Calculated properties

In$_2$O$_3$ with an amorphous structure, In atom (bonded to 5 O; 2.71 Å from the defect) at an O vacancy (charge 0; the missing O was bonded to 4 In; nearest metals In at 1.6 Å, In at 2.1 Å, In at 2.1 Å and In at 2.7 Å) by r²SCAN (remark: not checked against measurements; a learned potential made the glass; it may ionize in a larger cell; with the core hole its sign may differ) -> initial-state In 1s core-level binding energy shift relative to the In average in the defect-free film 0.26 eV, initial-state In 1s core-level binding energy shift relative to the same atom in the defect-free structure 0.17 eV